First-principles data

triclinic PbZnBP2O9 (P-1) by r²SCAN → field gradient Vzz (B) 0.39 ×10²¹ V/m², field gradient's asymmetry (B) 0.68, quadrupole coupling size (B) 0.386 MHz, highest NQR line (B) 0.208 MHz
monoclinic C16H19OP (P2_1) by r2SCAN+rVV10 → field gradient Vzz (P) -1.96 ×10²¹ V/m², field gradient's asymmetry (P) 0.30, field gradient Vzz (O) 8.62 ×10²¹ V/m², field gradient's asymmetry (O) 0.02, quadrupole coupling size (O) 5.34 MHz, highest NQR line (O) 1.60 MHz
monoclinic LiTlAgCl5 (C2/c) by r2SCAN+rVV10 → field gradient Vzz (Ag) 6.51 ×10²¹ V/m², field gradient's asymmetry (Ag) 0.90
orthorhombic CsMnCl3·2H2O (Pcca) by r2SCAN+U → field gradient Vzz (Cs) -4.06 ×10²¹ V/m², field gradient's asymmetry (Cs) 0.27, quadrupole coupling size (Cs) 0.337 MHz, highest NQR line (Cs) 0.072 MHz, field gradient Vzz (Mn) 1.64 ×10²¹ V/m², field gradient's asymmetry (Mn) 0.25
triclinic C22H38F6MnN8O4P (P-1) by r2SCAN+rVV10 → field gradient Vzz (Mn) -2.27 ×10²¹ V/m², field gradient's asymmetry (Mn) 0.73, quadrupole coupling size (Mn) 18.1 MHz, highest NQR line (Mn) 5.00 MHz, field gradient Vzz (P) 0.56 ×10²¹ V/m², field gradient's asymmetry (P) 0.58
rhombohedral YSc2S2 (R-3m) by r²SCAN → field gradient Vzz (S) 0.76 ×10²¹ V/m², field gradient's asymmetry (S) 0.00, quadrupole coupling size (S) 1.28 MHz, highest NQR line (S) 0.638 MHz
BaPt2Ge2 (C2/m) by r²SCAN → field gradient Vzz (Ba) -13.4 ×10²¹ V/m², field gradient's asymmetry (Ba) 0.69, quadrupole coupling size (Ba) 76.7 MHz, highest NQR line (Ba) 41.2 MHz, field gradient Vzz (Ge) 9.04 ×10²¹ V/m², field gradient's asymmetry (Ge) 0.09
orthorhombic Li2TaO3 (Immm) by r²SCAN → field gradient Vzz (Li) -0.10 ×10²¹ V/m², field gradient's asymmetry (Li) 0.03, quadrupole coupling size (Li) 0.101 MHz, highest NQR line (Li) 0.050 MHz, field gradient Vzz (Ta) 5.02 ×10²¹ V/m², field gradient's asymmetry (Ta) 0.18
Sr2Ca2Sb2O (I4/mmm) by r2SCAN+rVV10 → field gradient Vzz (Sr) -0.51 ×10²¹ V/m², field gradient's asymmetry (Sr) 0.00, quadrupole coupling size (Sr) 3.73 MHz, highest NQR line (Sr) 0.622 MHz, field gradient Vzz (Ca) -4.22 ×10²¹ V/m², field gradient's asymmetry (Ca) 0.07
cubic Y3Ni6Al2 (Im-3m) by r²SCAN → field gradient Vzz (Y) 5.94 ×10²¹ V/m², field gradient's asymmetry (Y) 0.00, field gradient Vzz (Ni) -2.83 ×10²¹ V/m², field gradient's asymmetry (Ni) 0.17, quadrupole coupling size (Ni) 11.1 MHz, highest NQR line (Ni) 5.57 MHz
monoclinic Tl(HF)2(AsF6) (C2/m) by r²SCAN → field gradient Vzz (H) 3.63 ×10²¹ V/m², field gradient's asymmetry (H) 0.00, quadrupole coupling size (H) 0.251 MHz, highest NQR line (H) 0.188 MHz
monoclinic Rb3TlU2Te6 (C2/m) by r2SCAN+rVV10 → field gradient Vzz (Tl) 8.36 ×10²¹ V/m², field gradient's asymmetry (Tl) 0.31
cubic Mg3Ni6Si2 (Im-3m) by r²SCAN → field gradient Vzz (Mg) 1.29 ×10²¹ V/m², field gradient's asymmetry (Mg) 0.00, quadrupole coupling size (Mg) 6.19 MHz, highest NQR line (Mg) 1.86 MHz, field gradient Vzz (Ni) -3.41 ×10²¹ V/m², field gradient's asymmetry (Ni) 0.22
MgHfRh2 (P4/mmm) by r²SCAN → field gradient Vzz (Mg) -0.08 ×10²¹ V/m², field gradient's asymmetry (Mg) 0.00, quadrupole coupling size (Mg) 0.394 MHz, highest NQR line (Mg) 0.118 MHz, field gradient Vzz (Hf) -3.20 ×10²¹ V/m², field gradient's asymmetry (Hf) 0.00
hexagonal Sc3GaO (P6_3/mmc) by r²SCAN → field gradient Vzz (Sc) -2.09 ×10²¹ V/m², field gradient's asymmetry (Sc) 0.68, quadrupole coupling size (Sc) 11.1 MHz, highest NQR line (Sc) 2.27 MHz, field gradient Vzz (Ga) 0.84 ×10²¹ V/m², field gradient's asymmetry (Ga) 0.00
tetragonal La2YGe2 (P4/mbm) by r²SCAN → field gradient Vzz (Ge) 3.67 ×10²¹ V/m², field gradient's asymmetry (Ge) 0.53, quadrupole coupling size (Ge) 17.4 MHz, highest NQR line (Ge) 2.83 MHz
orthorhombic RhPd5Au6 (Immm) by r²SCAN → field gradient Vzz (Rh) -2.08 ×10²¹ V/m², field gradient's asymmetry (Rh) 0.87
orthorhombic Y3RuO7 (C222_1) by r²SCAN → field gradient Vzz (Ru) 9.37 ×10²¹ V/m², field gradient's asymmetry (Ru) 0.34, quadrupole coupling size (Ru) 104 MHz, highest NQR line (Ru) 30.6 MHz
cubic Al12Si (Im-3) by r²SCAN → field gradient Vzz (Al) 0.30 ×10²¹ V/m², field gradient's asymmetry (Al) 0.68, quadrupole coupling size (Al) 1.08 MHz, highest NQR line (Al) 0.302 MHz, field gradient Vzz (Si) 0.00 ×10²¹ V/m²
Zr2CBi (R3m) by r²SCAN → field gradient Vzz (C) -0.01 ×10²¹ V/m², field gradient Vzz (Bi) -52.0 ×10²¹ V/m², field gradient's asymmetry (Bi) 0.00, quadrupole coupling size (Bi) 531 MHz, highest NQR line (Bi) 88.4 MHz
tetragonal CuAg2Zn5 (I4/mmm) by r²SCAN → field gradient Vzz (Cu) 0.82 ×10²¹ V/m², field gradient's asymmetry (Cu) 0.00, quadrupole coupling size (Cu) 4.37 MHz, highest NQR line (Cu) 2.18 MHz, field gradient Vzz (Ag) 2.66 ×10²¹ V/m², field gradient's asymmetry (Ag) 0.00
hexagonal SrNi3Si2 (P6_3/mmc) by r²SCAN → field gradient Vzz (Sr) -5.69 ×10²¹ V/m², field gradient's asymmetry (Sr) 0.00, quadrupole coupling size (Sr) 41.9 MHz, highest NQR line (Sr) 6.99 MHz, field gradient Vzz (Si) 1.54 ×10²¹ V/m², field gradient's asymmetry (Si) 0.00
rhombohedral AgIn(SO4)2 (R-3) by r²SCAN → field gradient Vzz (S) -3.34 ×10²¹ V/m², field gradient's asymmetry (S) 0.00, quadrupole coupling size (S) 5.61 MHz, highest NQR line (S) 2.81 MHz
cubic Mn2Fe21B6 (Fm-3m) by r²SCAN → field gradient Vzz (Mn) 0.00 ×10²¹ V/m², field gradient Vzz (B) 0.46 ×10²¹ V/m², field gradient's asymmetry (B) 0.00, quadrupole coupling size (B) 0.449 MHz, highest NQR line (B) 0.225 MHz